Relaxed structures from a DFT study of the aqueous equilibrium [Ru(C3H2O4)2(H2O)2]⁻ ⇌ [Ru(C3H2O4)2(OH)(H2O)]²⁻ + H⁺; ligand, in any protonation state: malonate

They can include metastable forms and fragments. Learned potentials proposed many of the starting structures.

A dissolved species (6 C, 7 H, 10 O and 1 Ru atoms, charge -2, doublet), relaxed in B3LYP-D4 in a continuum of water:
24
pbc="F F F"
Ru 0.539 -0.642 -0.672
O 2.082 -0.627 0.676
C 2.032 -0.146 1.873
O 3.025 -0.139 2.618
C 0.713 0.437 2.368
C -0.524 -0.427 2.138
O -0.683 -0.955 0.976
O -1.341 -0.585 3.061
H 0.798 0.684 3.431
H 0.551 1.371 1.805
O 0.37 1.401 -0.636
C -0.732 2.037 -0.828
O -0.78 3.279 -0.851
C -2.022 1.237 -0.987
C -2.002 0.095 -1.997
O -1.063 -0.794 -1.913
O -2.901 0.01 -2.845
H -2.235 0.785 -0.004
H -2.841 1.92 -1.235
O 0.773 -2.776 -0.798
O 1.774 -0.468 -2.184
H 1.256 -3.136 -0.034
H 1.303 -3.032 -1.572
H 1.906 0.471 -2.39

A dissolved species (6 C, 9 H, 11 O and 1 Ru atoms, charge -2, doublet), relaxed in B3LYP-D4 in a continuum of water:
27
pbc="F F F"
Ru 0.46 0.321 0.219
O 2.366 0.695 0.93
C 2.712 1.763 1.555
O 3.889 1.987 1.888
C 1.626 2.769 1.935
C 0.686 3.205 0.819
O 0.502 4.409 0.6
O 0.055 2.293 0.144
H 2.09 3.655 2.38
H 1 2.279 2.701
O -1.443 -0.213 -0.46
C -1.633 -0.848 -1.556
O -0.905 -0.744 -2.574
C -2.762 -1.849 -1.54
C -2.323 -3.186 -0.899
O -1.16 -3.279 -0.397
O -3.163 -4.115 -0.914
H -3.607 -1.466 -0.949
H -3.117 -2.059 -2.559
O -0.219 0.092 2.023
O 0.883 -1.721 0.043
O 1.202 0.53 -1.779
H -1.131 -0.238 1.966
H 0.069 -2.304 -0.123
H 1.375 -2.107 0.784
H 2.053 0.093 -1.941
H 0.493 0.036 -2.295

A dissolved species (6 C, 7 H, 10 O and 1 Ru atoms, charge -2, doublet), relaxed in B3LYP-D4 in a continuum of water:
24
pbc="F F F"
Ru 0.597 -0.197 0.866
O 1.291 1.732 0.862
C 0.828 2.691 0.133
O 1.323 3.83 0.157
C -0.35 2.401 -0.79
C -1.529 1.663 -0.163
O -1.28 0.631 0.564
O -2.686 2.063 -0.377
H 0.033 1.751 -1.594
H -0.699 3.336 -1.241
O -0.228 -2.053 0.962
C -0.728 -2.674 -0.058
O -1.136 -3.841 0.03
C -0.867 -1.927 -1.38
C 0.373 -1.211 -1.912
O 1.021 -0.426 -1.125
O 0.704 -1.372 -3.099
H -1.633 -1.149 -1.221
H -1.237 -2.618 -2.144
O 0.262 0.027 2.979
O 2.378 -0.902 1.285
H 1.068 -0.17 3.486
H 2.898 -0.985 0.47
H -0.403 -0.6 3.312

A dissolved species (6 C, 7 H, 10 O and 1 Ru atoms, charge -2, doublet), relaxed in B3LYP-D4 in a continuum of water:
24
pbc="F F F"
Ru -0.648 0.45 0.131
O -0.141 0.463 2.099
C 0.236 -0.581 2.765
O 0.703 -0.488 3.909
C 0.037 -1.958 2.143
C 0.579 -2.187 0.732
O 0.313 -1.329 -0.19
O 1.229 -3.22 0.498
H 0.454 -2.717 2.813
H -1.054 -2.116 2.084
O -1.037 0.619 -1.88
C -0.161 0.669 -2.823
O -0.487 0.756 -4.019
C 1.316 0.594 -2.452
C 1.779 1.505 -1.319
O 1.075 1.546 -0.242
O 2.823 2.165 -1.456
H 1.926 0.778 -3.342
H 1.499 -0.439 -2.113
O -1.635 2.339 0.433
O -2.366 -0.434 0.443
H -1.498 2.672 1.336
H -2.344 -1.345 0.111
H -2.599 2.26 0.338

A dissolved species (6 C, 7 H, 10 O and 1 Ru atoms, charge -2, doublet), relaxed in B3LYP-D4 in a continuum of water:
24
pbc="F F F"
Ru -0.502 0.011 -0.949
O 1.309 0.409 -1.822
C 2.455 0.365 -1.23
O 3.508 0.66 -1.818
C 2.5 -0.052 0.236
C 1.719 -1.314 0.593
O 0.523 -1.432 0.136
O 2.246 -2.177 1.315
H 2.044 0.771 0.812
H 3.542 -0.16 0.554
O -0.26 1.493 0.448
C -0.756 1.455 1.634
O -0.625 2.399 2.433
C -1.487 0.193 2.085
C -2.559 -0.355 1.149
O -2.255 -0.562 -0.093
O -3.68 -0.633 1.597
H -1.928 0.364 3.072
H -0.721 -0.596 2.182
O -0.817 -1.475 -2.471
O -1.412 1.31 -2.1
H -1.416 -1.151 -3.165
H 0.007 -1.7 -2.937
H -1.434 2.176 -1.662

A dissolved species (6 C, 7 H, 10 O and 1 Ru atoms, charge -2, doublet), relaxed in B3LYP-D4 in a continuum of water:
24
pbc="F F F"
Ru 0.602 -0.816 -0.136
O 1.275 0.031 -1.876
C 0.989 1.218 -2.296
O 1.411 1.647 -3.381
C 0.099 2.101 -1.429
C 0.481 2.187 0.046
O 0.752 1.092 0.664
O 0.51 3.295 0.608
H -0.912 1.661 -1.464
H 0.052 3.107 -1.858
O 0.08 -1.558 1.683
C -1.048 -1.312 2.271
O -1.361 -1.872 3.331
C -1.979 -0.266 1.668
C -2.325 -0.416 0.188
O -1.372 -0.591 -0.657
O -3.514 -0.329 -0.168
H -1.469 0.706 1.774
H -2.904 -0.232 2.252
O 2.664 -1.11 0.385
O 0.492 -2.591 -0.971
H 3.262 -0.85 -0.337
H 2.885 -2.037 0.577
H 1.331 -3.069 -0.874

A dissolved species (6 C, 7 H, 10 O and 1 Ru atoms, charge -2, doublet), relaxed in B3LYP-D4 in a continuum of water:
24
pbc="F F F"
Ru -0.075 -0.486 -0.631
O -0.769 0.912 0.698
C -1.047 2.131 0.397
O -1.408 2.954 1.256
C -0.979 2.57 -1.065
C 0.269 2.194 -1.853
O 0.644 0.955 -1.869
O 0.87 3.063 -2.5
H -1.128 3.653 -1.121
H -1.828 2.08 -1.574
O -0.575 -2.01 0.651
C -0.127 -2.187 1.847
O -0.491 -3.144 2.55
C 0.863 -1.173 2.41
C 2.037 -0.804 1.509
O 1.795 -0.534 0.274
O 3.183 -0.761 1.987
H 1.238 -1.526 3.376
H 0.296 -0.242 2.577
O 0.677 -1.954 -2.013
O -1.801 -0.607 -1.543
H 0.048 -2.114 -2.737
H 0.799 -2.822 -1.591
H -2.491 -0.148 -1.036

A dissolved species (6 C, 7 H, 10 O and 1 Ru atoms, charge -2, doublet), relaxed in B3LYP-D4 in a continuum of water:
24
pbc="F F F"
Ru 0.925 -0.175 0.241
O 1.494 -0.227 -1.751
C 0.703 -0.529 -2.718
O 1.094 -0.617 -3.895
C -0.777 -0.745 -2.406
C -1.1 -1.699 -1.264
O -0.546 -1.501 -0.108
O -1.916 -2.614 -1.436
H -1.184 0.24 -2.119
H -1.294 -1.081 -3.311
O 0.525 -0.126 2.281
C -0.54 0.362 2.808
O -0.687 0.457 4.041
C -1.68 0.803 1.889
C -1.307 1.76 0.76
O -0.366 1.414 -0.052
O -1.941 2.818 0.621
H -2.476 1.25 2.493
H -2.074 -0.111 1.414
O 2.404 1.294 0.621
O 2.227 -1.6 0.575
H 3.189 1.234 0.051
H 2.734 1.3 1.536
H 2.593 -1.907 -0.27

A dissolved species (6 C, 5 H, 9 O and 1 Ru atoms, charge -2, quartet), relaxed in B3LYP-D4 in a continuum of water:
21
pbc="F F F"
Ru 0.631 0.897 0.355
O -1.322 1.383 0.266
C -2.075 1.485 -0.793
O -3.243 1.872 -0.722
C -1.471 1.069 -2.126
C -0.112 1.679 -2.455
O 0.791 1.684 -1.529
O 0.102 2.137 -3.584
H -2.177 1.282 -2.934
H -1.318 -0.024 -2.073
O 0.397 0.336 2.298
C 0.388 -0.881 2.755
O -0.023 -1.136 3.893
C 0.946 -1.994 1.876
C 0.189 -2.224 0.559
O 0.128 -1.257 -0.274
O -0.306 -3.349 0.345
H 1.979 -1.717 1.61
H 0.964 -2.924 2.453
O 2.536 0.72 0.451
H 2.995 0.962 -0.371

A dissolved species (6 C, 7 H, 10 O and 1 Ru atoms, charge -2, quartet), relaxed in B3LYP-D4 in a continuum of water:
24
pbc="F F F"
Ru 0.961 -0.072 0.228
O 0.686 1.72 1.183
C -0.226 2.607 0.923
O -0.288 3.667 1.561
C -1.245 2.32 -0.172
C -0.662 2.011 -1.558
O 0.17 1.048 -1.658
O -1.048 2.695 -2.529
H -1.934 3.168 -0.243
H -1.812 1.428 0.14
O -0.894 -0.745 0.75
C -1.556 -1.679 0.138
O -2.647 -2.087 0.55
C -0.959 -2.239 -1.148
C 0.483 -2.727 -1.047
O 1.36 -1.939 -0.503
O 0.793 -3.837 -1.492
H -0.965 -1.416 -1.884
H -1.591 -3.048 -1.526
O 1.594 -1.095 2.595
O 2.791 0.432 -0.174
H 1.445 -0.372 3.225
H 2.983 1.349 0.081
H 2.559 -1.187 2.56

A dissolved species (6 C, 9 H, 11 O and 1 Ru atoms, charge -2, quartet), relaxed in B3LYP-D4 in a continuum of water:
27
pbc="F F F"
Ru 0.792 0.259 -0.259
O 2.726 0.189 0.416
C 3.429 -0.886 0.59
O 4.604 -0.842 0.974
C 2.78 -2.232 0.286
C 1.387 -2.455 0.865
O 0.483 -1.554 0.627
O 1.138 -3.481 1.505
H 2.681 -2.292 -0.812
H 3.446 -3.038 0.613
O -2.635 1.386 1.875
C -3.632 1.215 1.113
O -4.822 1.116 1.5
C -3.401 1.122 -0.413
C -1.955 1.333 -0.791
O -1.205 0.28 -0.711
O -1.537 2.457 -1.122
H -4.036 1.876 -0.899
H -3.738 0.126 -0.737
O 1.168 -0.991 -2.484
O 0.055 1.23 1.93
O 1.155 1.921 -1.135
H 0.282 2.345 -1.313
H -0.933 1.312 1.845
H 0.884 -1.907 -2.33
H 0.505 -0.633 -3.095
H 0.382 2.142 1.965

A dissolved species (6 C, 7 H, 10 O and 1 Ru atoms, charge -2, quartet), relaxed in B3LYP-D4 in a continuum of water:
24
pbc="F F F"
Ru 0.644 -0.716 0.209
O -0.855 -0.216 -1.083
C -0.735 0.574 -2.105
O -1.664 0.77 -2.895
C 0.594 1.3 -2.281
C 1.834 0.413 -2.282
O 1.965 -0.46 -1.331
O 2.691 0.549 -3.163
H 0.695 1.987 -1.422
H 0.571 1.895 -3.2
O -0.67 -1.225 1.697
C -1.528 -0.441 2.275
O -2.262 -0.854 3.183
C -1.641 1.005 1.808
C -0.342 1.822 1.868
O 0.669 1.385 1.223
O -0.341 2.887 2.52
H -2.418 1.505 2.394
H -1.954 0.98 0.751
O 0.236 -3.125 -0.824
O 2.117 -1.322 1.316
H 1.826 -1.567 2.21
H -0.464 -3.52 -0.279
H 1.032 -3.625 -0.586

A dissolved species (6 C, 5 H, 9 O and 1 Ru atoms, charge -2, quartet), relaxed in B3LYP-D4 in a continuum of water:
21
pbc="F F F"
Ru 0.683 -0.474 -1.09
O 1.43 0.156 0.68
C 1.253 -0.42 1.834
O 1.798 -0.006 2.859
C 0.307 -1.613 1.882
C 0.589 -2.715 0.867
O 0.805 -2.369 -0.367
O 0.597 -3.898 1.22
H -0.702 -1.225 1.654
H 0.296 -2.037 2.891
O 0.825 1.395 -1.894
C 0.144 2.438 -1.518
O 0.26 3.521 -2.104
C -0.789 2.319 -0.319
C -1.867 1.231 -0.418
O -1.49 0.024 -0.615
O -3.06 1.56 -0.27
H -1.263 3.289 -0.145
H -0.164 2.069 0.554
O 0.257 -1.144 -2.856
H 0.09 -2.101 -2.847

A dissolved species (6 C, 7 H, 10 O and 1 Ru atoms, charge -2, quartet), relaxed in B3LYP-D4 in a continuum of water:
24
pbc="F F F"
Ru 0.226 0.925 0.277
O -0.709 0.569 2.067
C -1.649 -0.299 2.29
O -2.173 -0.404 3.408
C -2.094 -1.217 1.158
C -2.592 -0.515 -0.114
O -1.797 0.288 -0.706
O -3.74 -0.784 -0.527
H -1.217 -1.819 0.867
H -2.872 -1.888 1.535
O 0.979 -0.967 0.196
C 1.337 -1.584 -0.889
O 1.849 -2.707 -0.865
C 1.065 -0.888 -2.218
C 1.596 0.536 -2.338
O 1.333 1.371 -1.379
O 2.244 0.874 -3.334
H -0.033 -0.825 -2.321
H 1.458 -1.495 -3.039
O 2.457 1.351 1.641
O -0.349 2.775 0.423
H 2.245 1.095 2.553
H 2.533 2.317 1.677
H -0.097 3.29 -0.362

A dissolved species (6 C, 9 H, 11 O and 1 Ru atoms, charge -2, quartet), relaxed in B3LYP-D4 in a continuum of water:
27
pbc="F F F"
Ru 0.088 -0.684 -0.76
O 2.441 2.508 3.492
C 1.978 2.07 2.415
O 0.745 2.069 2.11
C 3 1.499 1.406
C 2.342 1.127 0.101
O 1.869 -0.075 0.034
O 2.23 1.965 -0.814
H 3.776 2.261 1.241
H 3.468 0.619 1.87
O -0.718 -2.134 0.795
C -1.959 -2.382 0.994
O -2.363 -3.234 1.808
C -2.991 -1.561 0.216
C -2.801 -1.502 -1.295
O -1.632 -1.206 -1.761
O -3.763 -1.726 -2.044
H -2.91 -0.524 0.585
H -3.999 -1.927 0.436
O 0.299 1.163 -2.51
O 1.022 -2.014 -1.821
O -0.776 0.873 0.387
H 0.668 0.756 -3.31
H 1.077 1.557 -2.034
H 0.423 -2.382 -2.492
H -1.363 1.507 -0.054
H -0.152 1.378 1.007

A dissolved species with 12 outer waters (6 C, 31 H, 22 O and 1 Ru atoms, charge -2, doublet), relaxed in B3LYP-D4 in a continuum of water:
60
pbc="F F F"
Ru -0.321 0.118 0.017
O 0.387 2.003 -0.331
C -0.103 2.822 -1.191
O 0.378 3.959 -1.36
C -1.282 2.381 -2.048
C -2.453 1.733 -1.32
O -2.189 0.822 -0.439
O -3.613 2.068 -1.59
H -0.891 1.622 -2.746
H -1.645 3.231 -2.634
O -1.088 -1.697 0.449
C -1.598 -2.508 -0.402
O -1.992 -3.637 -0.043
C -1.767 -2.066 -1.848
C -0.558 -1.422 -2.52
O 0.073 -0.477 -1.91
O -0.234 -1.799 -3.659
H -2.568 -1.305 -1.845
H -2.105 -2.911 -2.455
O -0.694 0.716 2.022
O 1.484 -0.509 0.592
H 0.168 0.859 2.489
H 2.12 -0.477 -0.148
H -1.191 0.02 2.539
O 3.852 2.331 -2.214
H 4.819 2.304 -2.164
H 3.573 2.993 -1.526
O 3.163 3.327 2.211
H 4.098 3.214 2.44
H 2.745 2.451 2.403
O 2.955 4.166 -0.429
H 3.002 3.841 0.501
H 1.999 4.123 -0.676
O -1.076 -3.624 2.716
H -0.15 -3.331 2.538
H -1.457 -3.723 1.816
O 1.91 0.947 2.716
H 1.922 0.349 1.905
H 2.261 0.418 3.448
O -3.025 -5.5 -1.787
H -2.659 -4.827 -1.166
H -3.244 -6.258 -1.226
O 2.829 -0.216 -1.992
H 1.855 -0.181 -2.107
H 3.147 0.716 -2.056
O 1.489 -2.74 2.104
H 1.493 -1.922 1.534
H 2.044 -2.517 2.866
O -2.076 3.171 1.828
H -1.815 3.672 2.614
H -1.6 2.317 1.91
O -4.022 -0.286 1.357
H -3.415 -0.624 2.046
H -3.426 0.123 0.693
O 2.397 -1.414 -4.551
H 1.453 -1.527 -4.3
H 2.777 -0.999 -3.75
O -2.111 -1.161 3.292
H -1.754 -2.078 3.142
H -2.27 -1.082 4.244

A dissolved species with 12 outer waters (6 C, 31 H, 22 O and 1 Ru atoms, charge -2, doublet), relaxed in B3LYP-D4 in a continuum of water:
60
pbc="F F F"
Ru 0.112 -0.3 0.262
O 1.275 1.392 0.342
C 0.928 2.527 -0.129
O 1.598 3.561 0.101
C -0.32 2.614 -0.993
C -1.584 2.069 -0.341
O -1.556 0.907 0.201
O -2.624 2.759 -0.36
H -0.135 1.991 -1.883
H -0.486 3.645 -1.314
O -1.064 -1.955 0.312
C -1.678 -2.457 -0.694
O -2.226 -3.576 -0.613
C -1.796 -1.654 -1.982
C -0.533 -1.023 -2.557
O 0.275 -0.387 -1.78
O -0.335 -1.09 -3.783
H -2.478 -0.814 -1.756
H -2.267 -2.268 -2.755
O -0.063 -0.233 2.348
O 1.731 -1.437 0.419
H 0.718 0.193 2.808
H 2.351 -1.193 -0.296
H -0.171 -1.143 2.74
O -0.414 -2.681 3.409
H -0.554 -3.414 2.754
H 0.353 -2.957 3.933
O 1.375 0.811 -4.845
H 0.847 1.211 -5.551
H 0.784 0.127 -4.451
O -4.882 1.585 0.717
H -4.074 2.005 0.336
H -5.581 2.246 0.598
O -3.462 -4.829 -2.727
H -3.67 -5.713 -2.391
H -3.02 -4.373 -1.971
O 3.017 -0.402 -2.004
H 2.045 -0.336 -2.132
H 3.303 -1.079 -2.635
O 2.07 0.786 3.582
H 2.643 0.036 3.292
H 2.434 1.59 3.143
O 3.304 -1.46 2.575
H 3.051 -2.227 3.109
H 2.694 -1.481 1.783
O -0.744 -4.73 1.578
H -1.38 -4.393 0.912
H 0.132 -4.585 1.141
O 0.41 6.023 -0.139
H 0.606 6.475 0.695
H 0.852 5.142 -0.061
O 3.108 3.076 2.375
H 3.013 3.862 2.933
H 2.603 3.285 1.551
O 1.606 -4.1 0.308
H 2.423 -4.402 0.731
H 1.642 -3.102 0.356
O -2.358 5.567 -0.436
H -2.455 4.59 -0.441
H -1.394 5.718 -0.322
